Calculations on interstitial oxygen near the interface between amorphous HfO2 and monolayer WS2 (3.7 Å into the amorphous HfO2 from interface 2, bonded to 2 Hf at charge 0, bonded to 4 Hf at charge -2) with HSE06+D3(BJ) (remark: one site in one model; includes a wider rearrangement of the stack; the defect moves or rebonds away from this site; its depth differs with its charge; this method missed its lab check) yield a U_eff (q = -1) of -1.37 eV.
With TASK, we obtain for N_i near the SiO2/Si3N4 interface (3.1 Å into the amorphous Si3N4 from interface 1, bonded to 1 N + 2 Si at charge +1, bonded to 3 Si at charge -3) (remark: one site in one model; the same calculation in HSE06 missed its lab check) a U_eff (q = 0) of 0.73 eV, a U_eff (q = -1) of 1.40 eV and a U_eff (q = -2) of 0.23 eV.
Calculations on Ga on Al's site near the interface of Al2O3 on Al0.25Ga0.75N(0001) (1.7 Å into the amorphous Al2O3 from interface 1, the Ga face, (0001), of Al0.25Ga0.75N against Al2O3, at a site bonded to 5 O) with TASK (remark: one site in one model; the same calculation in HSE06 missed its lab check) yield a U_eff (q = -1) of -1.24 eV.
Calculations on a Ge vacancy near the interface of HfO2/SiO2 on Si0.75Ge0.25(001) strained to Si (4.5 Å into the Si0.75Ge0.25 from interface 4, the lower (001) face of Si0.75Ge0.25 against SiO2, at a site bonded to 1 Ge + 3 Si) with HISS (remark: one site in one model; a nearby site is lower; a lower state of another sort isn't counted; not converged with the cell's size; the same calculation in HSE06 missed its lab check) yield a U_eff (q = +1) of 0.67 eV, a U_eff (q = 0) of 0.23 eV and a U_eff (q = -1) of 0.28 eV.